Simulation summary

Crystal; Symmetry; Functional; Remark; E_form [eV per atom]
orthorhombic Ba6MgZn2In3; Immm; optB88-vdW; doubtful: it includes the strain energy of another functional's geometry; -0.39